Q: What does r2SCAN give for a Zn atom (bonded to 4 O at 1.92 to 2.08 Å) (the lower in coupling of 2 such) in a-GaZnO (Ga:Zn = 1:5) (defect-free, melt-quenched sample 6) (remark: such values missed their lab check; a learned potential made the glass)?
A: The C_Q(⁶⁷Zn) is 22.4 MHz and the quadrupolar asymmetry is 0.60.

Task: estimate the r2SCAN result for a Zn atom (bonded to 4 O; 3.67 Å from the defect) at an O vacancy holding one H (charge +1; as H on metal; the missing O was bonded to 1 Ga and 3 Zn; nearest metals Ga at 1.7 Å, Zn at 2.2 Å, Zn at 2.3 Å, Zn at 2.6 Å and Zn at 3.4 Å) in a-GaZnO (Ga:Zn = 1:2) (remark: such values missed their lab check; a learned potential made the glass).
Answer: C_Q(⁶⁷Zn) -11.2 MHz and quadrupolar asymmetry 0.40

Task: estimate the r2SCAN result for a Zn atom (bonded to 4 O; 3.18 Å from the defect) at interstitial H (charge -1; as H on metal; nearest metals Zn at 1.7 Å, In at 1.9 Å, Zn at 2.7 Å, Zn at 2.8 Å and Zn at 3.0 Å) in a-InZnO (In:Zn = 1:5) (remark: such values missed their lab check; a learned potential made the glass; usually not the lowest form at this charge; includes a lasting rearrangement of the glass).
Answer: C_Q(⁶⁷Zn) 30.7 MHz and quadrupolar asymmetry 0.57